DFT results

Compound & Symmetry & System & Theory & Result \\
\hline
MgVO3 & Cmcm & +0.8% biaxial strain in the (100) plane & PBEsol+DMFT & largest lasting magnetic moment of any d shell in the paramagnetic regime 1.012 μB; largest instantaneous d-shell moment m$_{inst}$ 1.585 μB \\
ZnTiH$_6$ & R$\bar{3}$m & - & PBEsol+DMFT & largest lasting magnetic moment of any d shell in the paramagnetic regime 0.229 μB; largest instantaneous d-shell moment m$_{inst}$ 1.610 μB; quasiparticle mass enhancement 1/Z 1.208 \\
Co$_3$Ni$_2$AgIn$_2$ & R3m & cell parameters taken from Pd$_3$Ni$_2$AgIn$_2$ & PBEsol+DMFT & largest lasting magnetic moment of any d shell in the paramagnetic regime 1.401 μB; largest instantaneous d-shell moment m$_{inst}$ 1.761 μB; quasiparticle mass enhancement 1/Z 4.701 \\
CoNi$_2$Ge & P4/mmm & - & PBEsol+DMFT & largest lasting magnetic moment of any d shell in the paramagnetic regime 0.491 μB; largest instantaneous d-shell moment m$_{inst}$ 1.466 μB; quasiparticle mass enhancement 1/Z 1.722 \\
V$_4$SSe$_6$Te & Cm & - & PBEsol+DMFT & largest lasting magnetic moment of any d shell in the paramagnetic regime 0.636 μB; largest instantaneous d-shell moment m$_{inst}$ 1.906 μB; quasiparticle mass enhancement 1/Z 1.617 \\
TiFePt$_2$ & I4/mmm & - & PBEsol+DMFT & largest lasting magnetic moment of any d shell in the paramagnetic regime 2.363 μB; largest instantaneous d-shell moment m$_{inst}$ 2.638 μB \\
ZrW$_2$MoSi$_4$ & C2/m & - & PBEsol+DMFT & largest lasting magnetic moment of any d shell in the paramagnetic regime 0.176 μB; largest instantaneous d-shell moment m$_{inst}$ 1.738 μB; quasiparticle mass enhancement 1/Z 1.063 \\
Mg4RhPd2Ag & R-3m & -1.5% biaxial strain in the (11-20) plane & PBEsol+DMFT & largest lasting magnetic moment of any d shell in the paramagnetic regime 0.044 μB; largest instantaneous d-shell moment m$_{inst}$ 0.868 μB; quasiparticle mass enhancement 1/Z 1.018 \\
Pt2Ni & C2/m & - & PBEsol+DMFT & largest lasting magnetic moment of any d shell in the paramagnetic regime 0.376 μB; largest instantaneous d-shell moment m$_{inst}$ 1.054 μB; quasiparticle mass enhancement 1/Z 1.550 \\
Mn$_4$CuTe$_8$ & F$\bar{4}$3m & - & PBEsol+DMFT & largest lasting magnetic moment of any d shell in the paramagnetic regime 3.466 μB; largest instantaneous d-shell moment m$_{inst}$ 3.639 μB \\
cubic perovskite SrFeO3 & Pm-3m & +2% biaxial strain in the (001) plane & PBEsol+DMFT & largest lasting magnetic moment of any d shell in the paramagnetic regime 3.738 μB; largest instantaneous d-shell moment m$_{inst}$ 3.901 μB \\
MnIr$_4$Ge$_6$ & I$\bar{4}$2m & cell parameters taken from MnCo$_4$Ge$_6$ & PBEsol+DMFT & largest lasting magnetic moment of any d shell in the paramagnetic regime 3.929 μB; largest instantaneous d-shell moment m$_{inst}$ 4.020 μB \\
HfZrIr$_2$Co$_2$In$_2$ & P$\bar{4}$m2 & -0.8% biaxial strain parallel to (001) & PBEsol+DMFT & largest lasting magnetic moment of any d shell in the paramagnetic regime 0.788 μB; largest instantaneous d-shell moment m$_{inst}$ 1.548 μB; quasiparticle mass enhancement 1/Z 2.415 \\
MgNbCo$_4$Ga$_2$ & P4/mmm & - & PBEsol+DMFT & largest lasting magnetic moment of any d shell in the paramagnetic regime 0.306 μB; largest instantaneous d-shell moment m$_{inst}$ 1.692 μB; quasiparticle mass enhancement 1/Z 1.617 \\
wolframite-type nickel tungstate & - & +1% biaxial strain parallel to (010) & PBEsol+DMFT & largest lasting magnetic moment of any d shell in the paramagnetic regime 1.840 μB; largest instantaneous d-shell moment m$_{inst}$ 1.888 μB \\
TaNbV$_2$Se$_6$ & R3 & - & PBEsol+DMFT & largest lasting magnetic moment of any d shell in the paramagnetic regime 2.100 μB; largest instantaneous d-shell moment m$_{inst}$ 2.569 μB \\